Calculations on La₂NiCu₃ (#25) with DFT (r2SCAN) yield a G-modulus of 12.4 GPa, a tensile modulus of 35.3 GPa, a negative ratio of transverse to axial strain of 0.42, a calculated density of 7.21 g/cm^3, a bulk modulus of elasticity of 74.2 GPa and a universal anisotropy factor A_U of 1.8.
Calculations on Ag₄Te₃Se₂ (#12) with r2SCAN+rVV10 yield an interband ε_2 at 3 eV of 7.9 and an interband ε_2 at 5 eV of 6.4.
Calculations on La₂NiIr₄Si₃ (#115) with DFT (r2SCAN) yield a d ln M/d ln V of 3.14 and a bulk modulus of elasticity of 176 GPa.
With DFT (r2SCAN), we obtain for Ir₅CuGa₄ (#123) an ε′(633 nm) of 0.88 and an ε_2 at 633 nm of 18.